Computed values

compound & space group & method & remark & net magnetic moment μ [μ_B/atom] \\
\hline
MnBe$_{2}$ & P6$_{3}$/mmc & r²SCAN & - & 0.00 \\
Sr$_{3}$Sn$_{2}$O$_{7}$ & Cmcm & r²SCAN & - & 0.00 \\
Mg$_{3}$SeS$_{2}$ & Cc & r²SCAN & - & 0.00 \\
HoTa$_{7}$O$_{19}$ & P$\bar{6}$c2 & r²SCAN & 4f moments left out & 0.00 \\